Formula & Space group & System & Functional & Remark & Result \\
\hline
Pd8Zn2P & P4/mmm, #123 & Cd_{Zn} defect, substituted fraction x = 1/8 & vdW-DF3-opt1 & doubtful: it includes the strain energy of another functional's geometry & energy of substitution 0.17 eV \\
Pt4NiCu4 & - & thin film exposing the (001) face, film thickness ~7 Å, plane indexed on the ordered lattice & WC & - & N(E) within ~0.2 eV of E_F 1.056 states/eV per atom \\
BaNiIrAs2 & F222 & - & PBEsol+DMFT & - & largest screened d-shell local moment in the paramagnetic phase 0.096 Bohr magnetons; largest instantaneous d-electron local moment 1.004 Bohr magnetons; quasiparticle mass enhancement 1.147 \\
Pd2SnSe3 & P-3m1, #164 & - & PET-OMat-S (machine-learned potential) & - & shear modulus (VRH average) 18.12 GPa; Hill-averaged Young's modulus 48.80 GPa; elastic stiffness c11 74.99 GPa; elastic stiffness c12 44.50 GPa; elastic stiffness c13 44.09 GPa; elastic stiffness c33 63.83 GPa \\
Nb2S3 & C2/m, #12 & - & LDA & doubtful: it includes the strain energy of another functional's geometry & formation enthalpy -1.29 eV atom⁻¹ \\
CoPS & Pca21 & - & SevenNet-0 (machine-learned potential) & - & shear modulus (VRH average) 59.15 GPa; Hill-averaged Young's modulus 153.4 GPa; ν (Hill average) 0.297; aggregate compressional wave velocity V_P 6.371 km/s; S-wave velocity of the polycrystalline material 3.425 km/s; Debye temperature derived from elastic moduli 479.5 K \\
Ni3In & P63/mmc, #194 & Fe_{Ni} defect, substituted fraction x = 1/18 & HSE06 & doubtful: it includes the strain energy of another functional's geometry & energy of substitution -0.01 eV \\
FeCo4Al3(110) slab & P4/mmm, #123 & 10.0 Å thick film & r2SCAN & doubtful & γ_surf 2.40 J/m2 \\
Ta3MoVSe10 & R3m, #160 & neutral Mo_{Se} defect (site 9 of 10), supercell of 45 atoms & r²SCAN+rVV10 & doubtful & spin polarisation in the vicinity of the Fermi level -3.72 %; total spin magnetic moment of the cell 7.772 Bohr magnetons \\
LaNbSi3 & P63/mmc & - & PBEsol & - & N(E) within ~0.4 eV of E_F 0.421 states/eV per atom \\
Nb2Co2In & P4/mbm & (100) surface, 7.0 Å film & PBEsol & - & work function 4.13 eV \\
Ca3Cu8Ga3 & P-1, #2 & neutral Vac_{Cu} defect (next to 3 Ca, 3 Cu and 4 Ga), supercell of 28 atoms & r²SCAN+rVV10 & - & N(E) within ~0.4 eV of E_F 0.413 states/eV per atom \\
Bi2Sb4Se3Te6 & P1, #1 & S_{Se} defect (next to 1 Bi and 5 Sb), substituted fraction x = 1/6 & PET-MAD-S 1.6+D3(BJ) (machine-learned potential) & - & energy of substitution 0.01 eV \\
Ba4Zn2AgAl & Pmm2, #25 & - & r2SCAN & - & density 4.709 g/cc; nearest-neighbor distance averaged over all atoms 3.039 Å; lattice parameter along the a axis 4.701 Å; lattice parameter b 5.255 Å; c-axis length 11.63 Å; average distance d_avg from Zn to the 2 nearest atoms 2.603 Å \\
AlB2SbAs2 & Cm & - & LDA & - & average volume per atom 17.1 Å3/atom \\
SrAg5Al7 & Cm, #8 & - & PBEsol & - & N(E) within ~0.4 eV of E_F 0.258 states/eV per atom \\
ordered MoSSe0.5Te0.5 & P3m1, #156 & neutral Te_{S} defect (site 2 of 2), supercell of 24 atoms & rev-vdW-DF2 & - & theoretical maximum bandgap in the neighbourhood of the Fermi energy 0.377 eV; theoretical highest occupied to lowest unoccupied eigenvalue gap 0.377 eV \\
ZrMo4 & I4/m, #87 & - & MACE-MPA-0 (machine-learned potential) & - & average volume per atom 16.7 Å3/atom \\
Cs2CaI4 & I4/mmm & - & HSE06 & - & theoretical maximum bandgap in the neighbourhood of the Fermi energy 4.791 eV; theoretical highest occupied to lowest unoccupied eigenvalue gap 4.791 eV \\
SrCuMnSe3 & Cmcm, #63 & - & MACE-MPA-0 (machine-learned potential) & - & average volume per atom 22.1 Å3/atom \\
MgMnF4 & P21/c & O substituting for F (next to 1 Mg and 2 Mn), 1 in 24 & r²SCAN+rVV10 & - & total spin magnetic moment of the cell 1 Bohr magnetons; largest local spin magnetic moment μ_spin 4.406 Bohr magnetons \\
TiAgAl2 & I-4m2, #119 & - & HSE06 & doubtful: it includes the strain energy of another functional's geometry & formation enthalpy -0.13 eV atom⁻¹ \\
CaVO3 & - & thin film exposing the (100) face, about 8 Å thick, with selenium in place of the outermost oxygen & HSE12s & - & magnetization M 0.20 μ_B/atom \\
RbCuF3 & I4/mcm & (100) surface, 5.9 Å film & PBEsol & - & theoretical bandgap 0.00 eV \\
ordered Na0.5Li0.5BeAs(11-20) slab & P-3m1, #164 & 7.6 Å thick film & TPSS & - & ionization potential 4.47 eV \\
La2Rh3CuAl4 & P-4m2 & Pt substituting for Rh (4-fold site), 1 in 12 & HSE06 & - & N(E) within ~0.4 eV of E_F 0.595 states/eV per atom \\
Ca3MgIn12 & P4/mmm, #123 & neutral Vac_{In} defect (site 5 of 5), supercell of 32 atoms & r2SCAN & - & N(E) within ~0.4 eV of E_F 0.484 states/eV per atom \\
Ti5TaSb2 & P-4m2, #115 & neutral Vac_{Ti} defect (site 2 of 2), supercell size: 32 atoms, reference: pure elements & r2SCAN & - & formation enthalpy 1.47 eV \\
Ti3MoRh2 & P-3m1, #164 & Ru_{Rh} defect (next to 8 Ti), substituted fraction x = 1/12 & PET-OMat-S (machine-learned potential) & - & energy of substitution 0.30 eV \\
BiSb3S6 & P21/m, #11 & Hg_{Sb} defect (site 1 of 3), substituted fraction x = 1/12 & MACE-MPA-0 (machine-learned potential) & - & energy of substitution 0.50 eV \\
RuNi3Al4 & P4/mmm & - & PBEsol & - & N(E) within ~0.2 eV of E_F 0.504 states/eV per atom; shear modulus (VRH average) 78.59 GPa; Hill-averaged Young's modulus 206.0 GPa; elastic stiffness c11 243.3 GPa; elastic stiffness c12 138.3 GPa; elastic stiffness c13 161.3 GPa \\
MgHgTe2 & P3m1 & - & r2SCAN & - & theoretical maximum bandgap in the neighbourhood of the Fermi energy 0.609 eV; theoretical highest occupied to lowest unoccupied eigenvalue gap 0.609 eV \\